Simulation summary

TaNbV2C2 (P3m1) by LDA+SOC => density of states within about 0.2 eV of the Fermi energy 0.517 states/eV per atom
γ-FeSi2, -0.5% (111) biaxial strain by r2SCAN+rVV10 => density of states within about 0.2 eV of the Fermi energy 0.835 states/eV per atom, mean Fermi speed 4.278 10⁵ m/s, energy relative to the unstrained structure 0.421 meV atom⁻¹, average of the two in-plane principal stresses (tension taken as positive) -1.016 GPa
Ti3MoRu2 (Cmmm, #65) by DFT-HSE06 => density of states within about 0.2 eV of the Fermi energy 0.605 states/eV per atom
Au2AgZn (P4/mmm), at 6 GPa by MS-B86bl => density of states within about 0.2 eV of the Fermi energy 0.279 states/eV per atom, mean Fermi speed 9.993 10⁵ m/s